Calculated properties

r²SCAN gives the (11-20) facet of Hf$_{4}$Al$_{3}$ (space group P6/mmm, hexagonal) an electron work function of 4.35 eV.
r²SCAN gives the (112) facet of PdZn$_{3}$ (space group I4/mmm, tetragonal) an electron work function of 4.69 eV.
PBEsol gives the (023) facet of Hf$_{4}$AlC$_{2}$ (space group Cmcm, orthorhombic) an electron work function of 3.72 eV.
r2SCAN+rVV10 predicts that the (001) facet of Ag$_{3}$SiTe$_{4}$ (space group I-42m, tetragonal) has an electron work function of 5.36 eV.
r²SCAN predicts that the (010) facet of TiNbMo (space group Fmm2, orthorhombic) has an electron work function of 4.64 eV.
r²SCAN gives the (012) facet of Ni$_{3}$PdGe$_{4}$ (space group P2$_{1}$/m, monoclinic) (treated as non-magnetic) an electron work function of 4.72 eV.
PBEsol predicts that the (150) facet of ScGe$_{2}$ (space group Cmcm, orthorhombic) has an electron work function of 4.19 eV.
r²SCAN predicts that the (211) facet of ordered Ta$_{0.5}$Nb$_{0.5}$ (space group Pm-3m, cubic) has an electron work function of 3.79 eV.
r²SCAN predicts that the (0001) surface of Ni3Sn (space group P63/mmc) (no spin) has an electron work function of 4.78 eV.
Experiment gives HfSi2 (Cmcm) a work function of 4.51 eV (298 K). PBEsol predicts that the (021) facet of C49 HfSi$_{2}$ (space group Cmcm, orthorhombic) has an electron work function of 4.77 eV.
r²SCAN gives the (130) facet of Hf$_{2}$Ni$_{6}$Pt (space group C2/m, monoclinic) (treated as non-magnetic) an electron work function of 4.45 eV.
r2SCAN+rVV10 gives the (001) facet of Ag$_{2}$Te$_{2}$S (space group C2/m, monoclinic) an electron work function of 5.07 eV.
PBEsol predicts that the (010) surface of Sc3P2S (space group Immm) has an electron work function of 3.53 eV.
r²SCAN predicts that the (131) facet of VCr$_{2}$C (space group Cmcm, orthorhombic) (treated as non-magnetic) has an electron work function of 4.32 eV.
r²SCAN gives the (11-22) facet of 6H-BaRuO$_{3}$ (space group P6$_{3}$/mmc, hexagonal) an electron work function of 4.25 eV.
r²SCAN gives the (1 0 3) face of CeCu2Ge2 (cerium copper germanide) (space group #139) an electron work function of 3.93 eV.
r²SCAN gives the (01-12) surface of Ti2W (space group P-3m1) an electron work function of 3.88 eV.
r²SCAN predicts that the (31-1) facet of ordered Ta$_{3}$W$_{1.5}$Mo$_{0.5}$ (space group P2$_{1}$/m, monoclinic) has an electron work function of 4.81 eV.
r²SCAN predicts that the (001) facet of Zr$_{4}$MnCu (space group I422, tetragonal) has an electron work function of 3.90 eV.
PBEsol predicts that the (01-11) facet of Ni$_{2}$Ga$_{2}$Ge (space group P-3m1, trigonal) (treated as non-magnetic) has an electron work function of 4.32 eV.
r²SCAN predicts that the (10-11) facet of Zr$_{2}$HgN (space group P6$_{3}$/mmc, hexagonal) has an electron work function of 3.88 eV.
r²SCAN predicts that the (11-22) surface of Hf5NiSn3 (space group P63/mcm) (no spin) has an electron work function of 3.95 eV.
r²SCAN predicts that the (311) facet of FeCo$_{6}$ (space group C2/m, monoclinic) has an electron work function of 4.85 eV.
r²SCAN gives the (201) facet of Y$_{4}$SbTe$_{3}$ (space group Cmmm, orthorhombic) an electron work function of 3.18 eV.
r²SCAN predicts that the (001) surface of HfMoTc (space group Cmcm) has an electron work function of 4.40 eV.
r²SCAN gives the (001) facet of MnCoAl$_{5}$ (space group Cmcm, orthorhombic) an electron work function of 3.89 eV.
r²SCAN predicts that the (10-1) facet of Hg$_{12}$Cd$_{11}$VO$_{24}$ (space group C2/m, monoclinic) has an electron work function of 4.07 eV.
PBEsol gives the (112) facet of LaPt$_{2}$Al$_{2}$ (space group P4/nmm, tetragonal) an electron work function of 3.82 eV.
r2SCAN+rVV10 gives the (10-13) facet of SrGaGe$_{2}$ (space group P-3m1, trigonal) an electron work function of 3.91 eV.
r²SCAN gives the (20-23) facet of ThHg$_{2}$ (space group P6$_{3}$/mmc, hexagonal) an electron work function of 3.71 eV.
PBEsol gives the (150) surface of Zr2ZnN (space group Cmcm) an electron work function of 3.53 eV.
r²SCAN predicts that the (112) facet of TiTaAl$_{6}$ (space group P4/mmm, tetragonal) has an electron work function of 4.25 eV.